{"formula": "CI₃F", "sg": "Pnma", "xc": "HSE06+D3(BJ)", "calculated band-gap energy [eV]": 2.8}
{"formula": "cubic strontium hafnate", "case": "optimized from Pm-3m input geometry", "xc": "TASK", "calculated band-gap energy [eV]": 5.2, "measured": "band gap 6.1 eV (cubic perovskite)"}
{"formula": "Sn₃Zn₂Te₅", "sg": "R3̄m", "xc": "optPBE-vdW", "calculated band-gap energy [eV]": 0.0}
{"formula": "HfNb2Cu", "sg": "P4/mmm", "xc": "WC", "calculated band-gap energy [eV]": 0.0}
{"formula": "Mo₃CAs", "sg": "Cmcm", "case": "(001) plane strained biaxially by +1.5%", "xc": "LDA", "calculated band-gap energy [eV]": 0.0}
{"formula": "V3B2", "sg": "P4/mbm", "case": "-1.6% biaxial strain in the (001) plane", "xc": "HSE06", "calculated band-gap energy [eV]": 0.0, "measured": "unstrained V3B2 (P4/mbm): band gap 0 eV (metallic, no gap)"}
{"formula": "FeCuAl", "sg": "P4/nmm", "case": "↑↑↓↓ spin order", "xc": "WC", "calculated band-gap energy [eV]": 0.0}
{"formula": "YGaI₂Cl₂", "sg": "P1̄", "xc": "TM", "calculated band-gap energy [eV]": 1.7}
{"formula": "Sr₃CaSe₄", "sg": "Pm3̄m", "xc": "GW (G0W0@PBE)", "calculated band-gap energy [eV]": 3.4}
{"formula": "Ga₂Al₂NP₃", "sg": "Cm", "case": "(100) plane strained biaxially by +2%", "xc": "PBEsol", "calculated band-gap energy [eV]": 0.5}
{"formula": "Pd5PbAs", "sg": "P4/mmm", "case": "-2.4% biaxial strain in the (001) plane", "xc": "HSEsol", "calculated band-gap energy [eV]": 0.0}
{"formula": "Mn₂CoSn", "sg": "F4̄3m", "case": "at a pressure of 20 GPa", "xc": "PBEsol", "calculated band-gap energy [eV]": 0.0}
{"formula": "MnHgF₂", "sg": "C2/m", "case": "(001) plane strained biaxially by +3%", "xc": "evGW0@r²SCAN", "calculated band-gap energy [eV]": 2.3}
{"formula": "HfTi₄N₅", "sg": "I4/mmm", "case": "+2.25% strain applied along the [110] axis", "xc": "HSE06", "calculated band-gap energy [eV]": 0.0}
{"formula": "Ag2NiAu", "sg": "P4/mmm", "case": "at 3 GPa", "xc": "HSE06", "calculated band-gap energy [eV]": 0.0}
{"formula": "CaSnCd₂O₄", "sg": "P1", "xc": "r²SCAN", "calculated band-gap energy [eV]": 1.9}